Calculated properties

PBEsol+DMFT gives Fe2Co4AlGa in P4/mmm ((1,1) superlattice) a largest screened d-shell local moment in the paramagnetic phase of 2.592 Bohr magnetons and a maximum short-time (τ = 0) d-shell moment of 2.795 Bohr magnetons.